| Compound | Space group | Case | Theory | Remark | Result |
|---|---|---|---|---|---|
| PF3 adlayer on Si-terminated Mo3Si(110) | - | 1.35 nm² cell | rev-vdW-DF2 | - | work function (3.0 per nm²) 5.30 eV; mean Bader charge per adsorbate (3.0 per nm²) -0.17 e; work function (3.7 per nm²) 5.36 eV; mean Bader charge per adsorbate (3.7 per nm²) -0.16 e; work function (4.4 per nm²) 5.39 eV; mean Bader charge per adsorbate (4.4 per nm²) -0.16 e |
| molybdenum | Im-3m, cubic | freestanding 0.63 nm (100) film, 4 atomic layers, with 10.1 H atoms/nm² adsorbed in an ordered layer on the top face | RPBE on rescaled r2SCAN geometries | this method missed its lab check on elements' work functions | work function (mean of the top and bottom faces) 4.10 eV |
| an adlayer of NH2 on Ni(111) | - | 0.85 nm² cell | rev-vdW-DF2 | lies above a mixture of thinner and denser layers in rev-vdW-DF2 | work function (10.6 per nm²) 2.97 eV; mean Bader charge per adsorbate (10.6 per nm²) -0.41 e |
| Ag grown pseudomorphically on Rh(111) | - | 3 monolayers | r2SCAN+rVV10 | the slab's magnetism may be an artefact | work function 4.82 eV; shortest distance from the first layer to substrate Rh 2.84 Å; Bader charge per atom of the first layer 0.03 e; magnitude of the top layer's Hirshfeld spin moment per atom 0.00 μB; top layer's d-band centre relative to the Fermi level -4.65 eV |
| one K atom on free-standing monolayer 1H-NbS2 with two S vacancies, one in each face and as close as they can be | - | where it lands, in a periodic sheet of 46 atoms | rev-vdW-DF2 | - | work function (on the atom's side) 4.93 eV |
| zirconium nitride | Fm-3m, cubic | freestanding 0.66 nm (111) film, 5 atomic layers, both faces Zr-terminated | r²SCAN | this method missed its lab check on elements' work functions; magnetic here, unlike the bulk, perhaps spuriously | work function 4.14 eV |
| iridium | Fm-3m, cubic | freestanding 1.78 nm (111) film, 8 atomic layers, with 7.8 N atoms/nm² adsorbed in an ordered layer on the top face | RPBE on rescaled r2SCAN geometries | this method missed its lab check on elements' work functions | work function (mean of the top and bottom faces) 5.71 eV |
| Br/Au(100) with 8.9 Br atoms nm⁻² adsorbed on the originally clean surface | - | 1.34 nm² cell | rev-vdW-DF2//r2SCAN+rVV10 | a rebuilt layer, which a real surface needn't reach; r2SCAN+rVV10 missed its lab check on level shifts | work function 6.14 eV; change in work function from the unmodified surface 0.83 eV |
| V grown pseudomorphically on Ni(111) | - | 2 monolayers | r2SCAN+rVV10 | the program warned about an electronic state | work function 5.68 eV; shortest distance from the first layer to substrate Ni 2.51 Å; Bader charge per atom of the first layer 0.31 e; magnitude of the top layer's Hirshfeld spin moment per atom 0.08 μB; top layer's d-band centre relative to the Fermi level 0.70 eV |
| Zn grown pseudomorphically on Rh(111) | - | 2 monolayers | r2SCAN+rVV10 | the slab's magnetism may be an artefact | work function 4.53 eV; shortest distance from the first layer to substrate Rh 2.61 Å; Bader charge per atom of the first layer 0.16 e; magnitude of the top layer's Hirshfeld spin moment per atom 0.00 μB |
| BH adlayer on the Ru(0001) surface | - | 1.02 nm² cell | rev-vdW-DF2 | - | work function (21.6 per nm²) 4.85 eV; mean Bader charge per adsorbate (21.6 per nm²) 0.07 e; work function (23.6 per nm²) 4.47 eV; mean Bader charge per adsorbate (23.6 per nm²) 0.01 e |
| an adlayer of dmap on Al-terminated θ-CuAl2(001) | - | 1.83 nm² cell, dmap: 1-dimethylamino-2-propoxide | rev-vdW-DF2 | the surface itself rearranges; at best metastable in rev-vdW-DF2; may be far too high, as forms that rebuild the surface were set aside | work function (5.5 per nm²) 3.13 eV; mean Bader charge per adsorbate (5.5 per nm²) -0.96 e |
| Mo grown pseudomorphically on V(100) | - | 2 monolayers | r2SCAN+rVV10 | the slab's magnetism may be an artefact | work function 4.00 eV; shortest distance from the first layer to substrate V 2.62 Å; Bader charge per atom of the first layer -0.32 e; magnitude of the top layer's Hirshfeld spin moment per atom 0.02 μB; top layer's d-band centre relative to the Fermi level 0.05 eV |
| Os grown pseudomorphically on Zr(0001) | - | 1 monolayer | r2SCAN+rVV10 | the slab's magnetism may be an artefact | work function 4.26 eV; shortest distance from the first layer to substrate Zr 2.57 Å; magnitude of the top layer's Hirshfeld spin moment per atom 0.00 μB; top layer's d-band centre relative to the Fermi level -0.95 eV |
| Cu | Fm-3m | free-standing 0.48 nm diameter [111] nanowire, 10 atoms per repeat | PBEsol on rescaled r2SCAN geometries | this method missed its lab check on elements' work functions; partly reconstructed from the ideal cut; may not be converged in k-points | work function 4.37 eV |
| pseudomorphic Au on bare ZrN(100) | - | 2 monolayers | r2SCAN+rVV10 | - | work function 4.72 eV; shortest distance from the first layer to substrate N 2.33 Å; Bader charge per atom of the first layer -0.24 e; magnitude of the top layer's Hirshfeld spin moment per atom 0.00 μB; top layer's d-band centre relative to the Fermi level -3.62 eV |
| atomic phosphorus adsorbed as a layer on Co/Si-terminated CoSi2(110) | - | 1.21 nm² cell | rev-vdW-DF2 | - | work function (9.9 per nm²) 5.50 eV; mean Bader charge per adsorbate (9.9 per nm²) -0.41 e; work function (12.4 per nm²) 4.98 eV; mean Bader charge per adsorbate (12.4 per nm²) -0.33 e; work function (14.8 per nm²) 4.67 eV; mean Bader charge per adsorbate (14.8 per nm²) -0.25 e |
| Ni grown pseudomorphically on Os(0001) | - | 2 monolayers | r2SCAN+rVV10 | - | work function 4.38 eV; shortest distance from the first layer to substrate Os 2.56 Å; Bader charge per atom of the first layer 0.09 e; magnitude of the top layer's Hirshfeld spin moment per atom 0.91 μB; top layer's d-band centre relative to the Fermi level -1.64 eV |
| pseudomorphic Os on bare TiC(100) | - | 1 monolayer | r2SCAN+rVV10 | - | work function 4.11 eV; shortest distance from the first layer to substrate C 1.88 Å; Bader charge per atom of the first layer -0.21 e; magnitude of the top layer's Hirshfeld spin moment per atom 0.00 μB; top layer's d-band centre relative to the Fermi level -1.06 eV |
| OH-covered Si-terminated tetragonal WSi2(112) | - | 1.24 nm² cell | rev-vdW-DF2 | - | work function (0.8 per nm²) 4.58 eV; mean Bader charge per adsorbate (0.8 per nm²) -0.81 e; work function (2.4 per nm²) 4.55 eV; mean Bader charge per adsorbate (2.4 per nm²) -0.81 e; work function (4.8 per nm²) 4.58 eV; mean Bader charge per adsorbate (4.8 per nm²) -0.81 e |
| rhodium | Fm-3m, cubic | freestanding 1.14 nm (100) film, 6 atomic layers, with 6.9 N atoms/nm² adsorbed in an ordered layer on the top face | r²SCAN | this method missed its lab check on elements' work functions | work function (mean of the top and bottom faces) 5.24 eV |
| C5H5 adsorbate layer on the platinum (111) surface | - | 1.29 nm² cell | rev-vdW-DF2 | - | work function (3.1 per nm²) 3.54 eV; mean Bader charge per adsorbate (3.1 per nm²) -0.09 e |
| CO adlayer on Si-terminated NiSi2(111) | - | 1.15 nm² cell | rev-vdW-DF2 | at best metastable in rev-vdW-DF2 | work function (7.8 per nm²) 5.31 eV; mean Bader charge per adsorbate (7.8 per nm²) -0.58 e; work function (9.5 per nm²) 5.37 eV; mean Bader charge per adsorbate (9.5 per nm²) -0.56 e |
| adsorbed (CH3)3CN layer on Si-terminated h-MoSi2(10-11) | - | 1.78 nm² cell | rev-vdW-DF2 | the surface itself rearranges; at best metastable in rev-vdW-DF2; may be far too high, as forms that rebuild the surface were set aside | work function (5.1 per nm²) 2.75 eV; mean Bader charge per adsorbate (5.1 per nm²) -1.51 e |
| an adlayer of CoCp on Co(0001) | - | 1.33 nm² cell | rev-vdW-DF2 | at best metastable in rev-vdW-DF2 | work function (3.8 per nm²) 4.15 eV; mean Bader charge per adsorbate (3.8 per nm²) -0.20 e |
| single Al adatom on free-standing graphene containing a reconstructed V2(555-777) divacancy | - | where it lands, in a periodic sheet of 70 atoms | r2SCAN+rVV10 | - | work function (on the atom's side) 4.69 eV |
| layer of Si adatoms on the Si/Ti-terminated (0001) surface of Ti5Si3 | - | 1.44 nm² cell | rev-vdW-DF2 | the program warned about an electronic state | work function (0.7 per nm²) 4.71 eV; mean Bader charge per adsorbate (0.7 per nm²) -0.76 e; work function (2.1 per nm²) 5.00 eV; mean Bader charge per adsorbate (2.1 per nm²) -0.72 e; work function (4.2 per nm²) 5.05 eV; work function (6.3 per nm²) 4.92 eV |
| one W atom on free-standing pristine graphene | - | where it lands, in a periodic sheet of 72 atoms | r2SCAN+rVV10 | - | work function (on the atom's side) 4.15 eV |
| C6H6 adlayer on Si-terminated Mo5Si3(110) | - | 1.01 nm² cell | rev-vdW-DF2 | - | work function (4.0 per nm²) 4.10 eV; mean Bader charge per adsorbate (4.0 per nm²) -0.37 e |
| pseudomorphic Ni on clean MgO(100) | - | 3 monolayers | r2SCAN+rVV10 | - | work function 4.44 eV; shortest distance from the first layer to substrate O 2.01 Å; Bader charge per atom of the first layer 0.03 e; magnitude of the top layer's Hirshfeld spin moment per atom 0.74 μB; top layer's d-band centre relative to the Fermi level -1.36 eV |
| pristine W(110) surface | - | 0.85 nm² cell | rev-vdW-DF2//r2SCAN+rVV10 | - | work function 5.00 eV |
| Ir grown pseudomorphically on Zn(0001) | - | 3 monolayers | r2SCAN+rVV10 | - | work function 5.62 eV; shortest distance from the first layer to substrate Zn 2.66 Å; Bader charge per atom of the first layer -0.23 e; magnitude of the top layer's Hirshfeld spin moment per atom 0.00 μB; top layer's d-band centre relative to the Fermi level -2.61 eV |